Simulation summary

We ran r2SCAN+rVV10 on Sb4O2S3 (space group P-1) and found that its elastic modulus c11 is 76.6 GPa, its elastic modulus c12 is 6.9 GPa, its elastic modulus c13 is 12.9 GPa, its elastic modulus c22 is 40.5 GPa, its elastic modulus c23 is 14.2 GPa and its elastic modulus c33 is 15.7 GPa.

We ran DFT-r2SCAN on Cs2NaFe(CN)6 (space group P21/c) and found that its elastic modulus c44 is 7.0 GPa, its elastic modulus c55 is 5.7 GPa, its elastic modulus c66 is 12.5 GPa, its elastic modulus c15 is -0.4 GPa, its elastic modulus c25 is -0.2 GPa and its elastic modulus c35 is -0.1 GPa.

When CaBiGa₂O₆ (space group R3) is calculated with DFT-r2SCAN, the elastic modulus c11 is 288 GPa, the elastic modulus c12 is 143 GPa, the elastic modulus c13 is 77.6 GPa, the elastic modulus c33 is 198 GPa, the elastic modulus c44 is 62.3 GPa and the elastic modulus c14 is 14.2 GPa.

We ran r2SCAN+U on Ni(SeO₃)₂ (space group P2₁/c) and found that its elastic modulus c11 is 168 GPa, its elastic modulus c12 is 35.8 GPa, its elastic modulus c13 is 25.9 GPa, its elastic modulus c22 is 48.5 GPa, its elastic modulus c23 is 38.3 GPa and its elastic modulus c33 is 79.8 GPa.

When Y₂VIr₄Si₃ (space group P4̄m2) is calculated with DFT-r2SCAN, the elastic modulus c11 is 275 GPa, the elastic modulus c12 is 151 GPa, the elastic modulus c13 is 146 GPa, the elastic modulus c33 is 264 GPa, the elastic modulus c44 is 68.3 GPa and the elastic modulus c66 is 101 GPa.

We ran DFT-r2SCAN on ZrTaW (space group Imma) and found that its elastic modulus c44 is 74.2 GPa, its elastic modulus c55 is 58.9 GPa and its elastic modulus c66 is 51.2 GPa.

We ran DFT-r2SCAN on YWN3 (space group Cmcm) and found that its elastic modulus c11 is 332 GPa, its elastic modulus c12 is 125 GPa, its elastic modulus c13 is 104 GPa, its elastic modulus c22 is 221 GPa, its elastic modulus c23 is 60.8 GPa and its elastic modulus c33 is 313 GPa.

When Sr₂MnRh₄Sn₃ (space group P4̄m2) is calculated with DFT-r2SCAN, the elastic modulus c11 is 137 GPa, the elastic modulus c12 is 68.9 GPa, the elastic modulus c13 is 85.6 GPa, the elastic modulus c33 is 136 GPa, the elastic modulus c44 is 34.6 GPa and the elastic modulus c66 is 39.2 GPa.

When Sc₂MgAu₄Ga (space group R3̄m) is calculated with DFT-r2SCAN, the elastic modulus c11 is 153 GPa, the elastic modulus c12 is 106 GPa, the elastic modulus c13 is 80.7 GPa, the elastic modulus c33 is 166 GPa, the elastic modulus c44 is 9.4 GPa and the elastic modulus c14 is -3.7 GPa.

When C₂₀H₁₀Cl₂N₂O₂ (space group P1̄) is calculated with r2SCAN+rVV10, the elastic modulus c11 is 23.0 GPa, the elastic modulus c12 is 21.9 GPa, the elastic modulus c13 is 4.6 GPa, the elastic modulus c22 is 47.5 GPa, the elastic modulus c23 is 8.8 GPa and the elastic modulus c33 is 64.6 GPa.

We ran DFT-r2SCAN on Sr₄PtAu (space group P4/mmm) and found that its elastic modulus c11 is 43.3 GPa, its elastic modulus c12 is 37.6 GPa, its elastic modulus c13 is 12.9 GPa, its elastic modulus c33 is 65.6 GPa, its elastic modulus c44 is 2.7 GPa and its elastic modulus c66 is 28.1 GPa.

When Sc₆Co₅Pt (space group Cmmm) is calculated with DFT-r2SCAN, the elastic modulus c11 is 196 GPa, the elastic modulus c12 is 66.0 GPa, the elastic modulus c13 is 63.0 GPa, the elastic modulus c22 is 195 GPa, the elastic modulus c23 is 62.4 GPa and the elastic modulus c33 is 201 GPa.

When BaGd₂O₄ (space group Pnma) is calculated with DFT-r2SCAN, the elastic modulus c11 is 169 GPa, the elastic modulus c12 is 71.4 GPa, the elastic modulus c13 is 71.8 GPa, the elastic modulus c22 is 246 GPa, the elastic modulus c23 is 86.2 GPa and the elastic modulus c33 is 192 GPa.

We ran DFT-r2SCAN on Ti₂NbSb (space group P4/mmm) and found that its elastic modulus c11 is 210 GPa, its elastic modulus c12 is 103 GPa, its elastic modulus c13 is 79.6 GPa, its elastic modulus c33 is 283 GPa, its elastic modulus c44 is 74.1 GPa and its elastic modulus c66 is 74.9 GPa.

When Y₂Zn₅Ga (space group Cmcm) is calculated with DFT-r2SCAN, the elastic modulus c44 is 23.9 GPa, the elastic modulus c55 is 54.6 GPa and the elastic modulus c66 is 49.8 GPa.

When Ti5CoPd4 (space group Pmm2) is calculated with DFT-r2SCAN, the elastic modulus c11 is 224 GPa, the elastic modulus c12 is 87.6 GPa, the elastic modulus c13 is 148 GPa, the elastic modulus c22 is 230 GPa, the elastic modulus c23 is 144 GPa and the elastic modulus c33 is 225 GPa.